According to r²SCAN, Bi2SiO5 (0 1 0) (Cmc21) has a surface energy σ of 0.7 J m⁻². At the r²SCAN+rVV10 level, AuGaSe2 (1 1 -1) (Cc) shows a surface energy σ of 0.6 J m⁻². According to r²SCAN, K2MnCr2S6 (1 3 1) (C2/m) has a surface energy σ of 0.4 J m⁻². At the r²SCAN level, HoCd3Pb (0 1 1) (Imma) shows a surface energy σ of 0.7 J m⁻². At the r²SCAN level, Y2Ti3O9 (0 1 0) (Pnma) shows a surface energy σ of 1.2 J m⁻². At the r²SCAN+rVV10 level, 1T-TiS2 (0001) shows a surface energy σ of 0.2 J m⁻². At the r²SCAN level, Ti3Co4Zn (01-15) (R-3m) shows a surface energy σ of 2.6 J m⁻². According to r²SCAN+rVV10, Na3AlF6 (1 0 0) (P21/c) has a surface energy σ of 0.7 J m⁻².